{"formula": "monoclinic Al4GaIn5Sb10", "sg": "No. 6", "xc": "PET-OMAD-S (machine-learned potential)", "mean atomic volume [Å³/atom]": 31.7}
{"formula": "orthorhombic CdF4Mg", "sg": "No. 65", "case": "neutral V_F (4-fold site), under +1.5% of biaxial strain in the (010) plane ({110} on the underlying tetragonal axes), 24-atom cell, from the pure elements", "xc": "SevenNet-0 (machine-learned potential)", "E_form [eV]": 3.89}
{"formula": "cubic NZr", "case": "(001) surface, 11.4 Å film", "xc": "LDA", "DOS near EF (about ±0.2 eV) [states/eV per atom]": 0.343}
{"formula": "TiMo3N4", "sg": "P-6m2", "case": "neutral Mo vacancy (site 2 of 2), 32-atom cell", "xc": "rSCAN", "DOS near EF (about ±0.4 eV) [states/eV per atom]": 0.398}
{"formula": "orthorhombic CoCuNiRh", "sg": "No. 25", "xc": "GGA-PBE", "Cu–neighbour distance averaged over the 12 closest atoms [Å]": 2.583}
{"formula": "monoclinic GeN4Si2", "sg": "No. 6", "xc": "GGA-PBEsol", "theoretical largest energy gap near the Fermi level [eV]": 3.469, "theoretical HOMO-LUMO gap [eV]": 3.469}
{"formula": "rhombohedral GeSiSn2", "sg": "No. 160", "case": "Bi_Sn (next to 1 Ge and 3 Si), 1 in 14", "xc": "GGA-PBEsol", "remark": "doubtful", "energy of substitution [eV]": 0.68}
{"formula": "rhombohedral BiO6Ru2Ti", "sg": "No. 146", "xc": "r²SCAN", "largest atomic spin magnetic moment [μB]": 0.566}
{"formula": "orthorhombic Al2GaGeSr2", "sg": "No. 25", "case": "Zn_Ga, 1 in 4", "xc": "PBE+D3(BJ)", "DOS near EF (about ±0.4 eV) [states/eV per atom]": 0.406}
{"formula": "Hf3Ge3N8", "sg": "Imm2", "xc": "SCAN", "theoretical largest energy gap near the Fermi level [eV]": 1.162, "theoretical HOMO-LUMO gap [eV]": 1.162}
{"formula": "zircon-type ScAsO4", "sg": "I41/amd", "case": "(110) surface, 9.7 Å film", "xc": "LDA", "remark": "doubtful: it includes the strain energy of another functional's geometry", "surface energy per unit area [J/m²]": 1.13}
{"formula": "Sc2GaN3", "sg": "P-3m1", "case": "(10-10) surface, 8.2 Å film", "xc": "PW91", "electron affinity [eV]": 3.23}
{"formula": "tetragonal O2Zr", "sg": "No. 137", "case": "(100) surface, 9.1 Å film", "xc": "vdW-DF", "theoretical min. direct gap [eV]": 2.908, "observed": "O2Zr (tetragonal, P42/nmc): smallest direct gap 5.87 eV (film, nanostructure, 5 nm layers in Al2O3 nanolaminate, Al2O3 absorption subtracted, optical transmission and reflection)"}
{"formula": "monoclinic Ga6S2Se3Te", "sg": "No. 8", "xc": "PET-MAD-S 1.6+D3(BJ) (machine-learned potential)", "Hill shear modulus [GPa]": 19.28, "isotropic Young's modulus in the Voigt–Reuss–Hill (VRH) scheme [GPa]": 47.85, "Poisson's ratio from the Hill-averaged bulk and shear moduli": 0.241}
{"formula": "rhombohedral Al4As4GaSb", "sg": "No. 160", "case": "(11-20) surface, 6.1 Å film", "xc": "GGA-PBEsol", "average nearest-neighbour interatomic distance [Å]": 2.464, "slab thickness d between the centres of the outermost atoms [Å]": 4.934, "shortest interatomic distance d_min [Å]": 2.425}
{"formula": "trigonal Sb2SrZn2", "sg": "No. 164", "case": "neutral V_Sb, 30-atom cell", "xc": "r²SCAN", "DOS near EF (about ±0.4 eV) [states/eV per atom]": 0.118}